{"compound": "barium tantalum oxide (Ba2Ta2O7)", "space_group": "Imma", "system": "shear strain of +3.6% between the [001] and [010] directions", "method": "r²SCAN+D3(BJ)-ATM", "energy relative to the unstrained structure [meV per atom]": 6.068, "shear stress σs [GPa]": 3.661}
{"compound": "antiperovskite Mg3NBi", "method": "TM", "V/N [Å³ per atom]": 16.8}
{"compound": "Pb5S2Se2Te", "space_group": "R3m", "system": "-2% uniaxial deformation along [0001]", "method": "GGA-PBEsol", "remark": "without LO-TO splitting", "highest phonon wavenumber at q = 0 (without LO–TO splitting) [cm^-1]": 217}
{"compound": "Cs2PbSe2O8", "space_group": "R-3m", "method": "GGA-PBEsol", "frequency of the lowest Γ-point optical mode (negative values denote imaginary frequencies) [cm^-1]": -35.45, "direction-averaged optical dielectric constant": 3.384, "directionally averaged long-wavelength refractive index": 1.839, "birefringence n∥ − n⊥ relative to the optic axis": -0.084}
{"compound": "gallium aluminum phosphide (GaAl6P7)", "space_group": "R3m", "method": "PET-OMat-S (machine-learned potential)", "incompressibility [GPa]": 81}
{"compound": "Ti3Au2NiGaAl2", "space_group": "Amm2", "method": "r²SCAN", "calculated density [g/cc]": 8.534, "average nearest-neighbor distance [Å]": 2.564, "a-axis lattice constant [Å]": 3.162, "lattice parameter b [Å]": 12.36, "unit cell dimension c [Å]": 7.168, "⟨dNN⟩ (Au site, 11-fold coordination) [Å]": 2.812}
{"compound": "Sc6N3S2O", "space_group": "C2/m", "method": "HSE12s+SOC", "V/N [Å³ per atom]": 13.2}
{"compound": "scandium silicide (ScSi)", "space_group": "Pnma", "system": "at the lattice parameters of TiSi", "method": "r²SCAN", "electronic density of states near the Fermi level (within about 0.2 eV) [states/eV per atom]": 0.493}
{"compound": "Sc4HfTiIr6", "space_group": "C2/m", "system": "+1% biaxial strain in the (100) plane", "method": "DFT-LDA", "electronic density of states near the Fermi level (within about 0.4 eV) [states/eV per atom]": 0.510}
{"compound": "lead magnesium tin sulfide (PbMgSnS3)", "space_group": "Imm2", "method": "MACE-MPA-0 (machine-learned potential)", "ΔEf [eV per atom]": -0.73}
{"compound": "Ta3Tl", "space_group": "P4/mmm", "system": "at 1.5 GPa", "method": "HSE", "computed band gap [eV]": 0.00}
{"compound": "TaAlCu4 intermetallic", "space_group": "F-43m", "method": "HISS", "computed band gap [eV]": 0.00}
{"compound": "lanthanum tungsten nitride (LaWN3)", "space_group": "P2_1/m", "method": "r²SCAN", "remark": "without LO-TO splitting", "highest phonon wavenumber at q = 0 (without LO–TO splitting) [cm^-1]": 953}
{"compound": "Sc2AsTe", "space_group": "R-3m", "method": "GGA-PBEsol", "ΔEf [eV per atom]": -1.37}
{"compound": "Zn3Al intermetallic", "space_group": "C2/m", "system": "+2% biaxial strain parallel to (010), zero out-of-plane strain", "method": "HSE", "remark": "doubtful", "energy relative to the unstrained structure [meV per atom]": 6.193}
{"compound": "pyrite-type PdN2", "method": "HSE12", "computed band gap [eV]": 0.62}
{"compound": "BaHfP2O8", "space_group": "P-3m1", "method": "GGA-PBEsol", "remark": "without LO-TO splitting", "highest phonon wavenumber at q = 0 (without LO–TO splitting) [cm^-1]": 1187}
{"compound": "Ti3IrAgIn3", "space_group": "P-6", "method": "PET-MAD-S 1.6 (machine-learned potential)", "frequency of the lowest Γ-point optical mode (negative values denote imaginary frequencies) [cm^-1]": 73.52}
{"compound": "Ga2SSe2", "space_group": "Imm2", "method": "GGA-PBEsol", "incompressibility [GPa]": 33}
{"compound": "ZrHf2B6", "space_group": "P6/mmm", "method": "mBEEF", "electronic density of states near the Fermi level (within about 0.2 eV) [states/eV per atom]": 0.083}
{"compound": "KNaTiF6", "space_group": "P312", "system": "+3% biaxial strain in the (10-10) plane, other dimensions held", "method": "evGW0@r²SCAN", "computed lowest direct band-gap energy E_dir [eV]": 11.11}
{"compound": "GaB3N3As", "space_group": "P3m1", "method": "PET-OMAD-S (machine-learned potential)", "elastic stiffness constant C44 [GPa]": 127.0, "Poisson's ratio (Hill)": 0.298, "empirically estimated Vickers hardness [GPa]": 15.23, "longitudinal sound velocity vl (polycrystalline) [km s⁻¹]": 8.372, "S-wave velocity of the polycrystalline material [km s⁻¹]": 4.490, "Debye temperature from elastic constants [K]": 715.4}
{"compound": "Ca3Hg2Ga intermetallic", "space_group": "P4/mmm", "method": "HSE", "ΔEf [eV per atom]": -0.52}
{"compound": "chromium silicide (Cr3Si)", "space_group": "Pm-3n", "system": "-2% equibiaxial strain in (111)", "method": "r²SCAN", "remark": "without LO-TO splitting", "highest phonon wavenumber at q = 0 (without LO–TO splitting) [cm^-1]": 453}
{"compound": "copper arsenide (Cu2As)", "space_group": "Fm-3m", "method": "GGA-PBEsol", "incompressibility [GPa]": 115}
{"compound": "ordered Sc0.5Ga0.5N", "space_group": "P2/m", "system": "+2.4% equibiaxial strain in (100)", "method": "GGA-PBEsol", "V/N [Å³ per atom]": 10.6}
{"compound": "CuHg2GaTe2S2", "space_group": "C2", "method": "GGA-PBEsol", "incompressibility [GPa]": 57}
{"compound": "cesium sodium tin chloride (CsNaSn2Cl6)", "space_group": "R3", "method": "GGA-PBEsol", "remark": "without LO-TO splitting", "highest phonon wavenumber at q = 0 (without LO–TO splitting) [cm^-1]": 247}
{"compound": "ordered Mg0.5Zn0.5Se", "space_group": "I-42d", "method": "GGA-PBEsol", "computed lowest direct band-gap energy E_dir [eV]": 1.873}
{"compound": "FePdPt2 intermetallic", "space_group": "P4/mmm", "method": "r²SCAN", "calculated density [g/cc]": 15.72, "average nearest-neighbor distance [Å]": 2.740, "mean bond length at the Pt site for 12-fold coordination [Å]": 2.743, "mean bond length at the Pd site for 12-fold coordination [Å]": 2.743}
{"compound": "copper thallium gallium sulfide (Cu2TlGaS4)", "space_group": "I-4", "method": "GGA-PBEsol", "elastic stiffness constant C44 [GPa]": 40.60, "Poisson's ratio (Hill)": 0.332, "longitudinal sound velocity vl (polycrystalline) [km s⁻¹]": 4.559, "S-wave velocity of the polycrystalline material [km s⁻¹]": 2.285, "Debye temperature from elastic constants [K]": 281.4}
{"compound": "ordered Mg1.5Zn0.5Au", "space_group": "P4/mmm", "method": "r²SCAN", "ΔEf [eV per atom]": -0.44}